Calculated properties

1. YNbB3 [P21/m]: r²SCAN colour CIELAB (L*) 76, colour CIELAB (a*) -1, colour CIELAB (b*) 7, colour CIELAB (C*) 7
2. Li<sub>5</sub>Pt<sub>2</sub>Si [P-4m2]: r²SCAN colour CIELAB (L*) 83, colour CIELAB (a*) 5, colour CIELAB (b*) 13, colour CIELAB (C*) 14
3. ordered ScTa<sub>0.5</sub>Nb<sub>0.5</sub>C<sub>2</sub> [P2/m]: r²SCAN colour CIELAB (L*) 73, colour CIELAB (a*) -1, colour CIELAB (b*) 5, colour CIELAB (C*) 5
4. BaCaCuTe<sub>3</sub> [Cmcm]: r²SCAN+rVV10 colour CIELAB (L*) 48, colour CIELAB (a*) -4, colour CIELAB (b*) -11, colour CIELAB (C*) 12
5. Al<sub>8</sub>Fe<sub>4</sub>Ho [I4/mmm]: r²SCAN colour CIELAB (L*) 75, colour CIELAB (a*) 4, colour CIELAB (b*) 1, colour CIELAB (C*) 4
6. AgInZn<sub>6</sub> [Pmm2]: r²SCAN colour CIELAB (L*) 93, colour CIELAB (a*) -1, colour CIELAB (b*) -1, colour CIELAB (C*) 1
7. Pd<sub>6</sub>VW [P-6m2]: r²SCAN colour CIELAB (L*) 83, colour CIELAB (a*) 0.00, colour CIELAB (b*) -2, colour CIELAB (C*) 2
8. Sr2Zn3Ge [Fmmm]: r²SCAN colour CIELAB (L*) 81, colour CIELAB (a*) -2, colour CIELAB (b*) 26, colour CIELAB (C*) 26